{"compound": "Tl2BiSbS4", "space_group": "#12", "system": "+3% shear deformation between [100] and [010]", "method": "GGA-PBEsol", "calculated energy band gap [eV]": 0.0}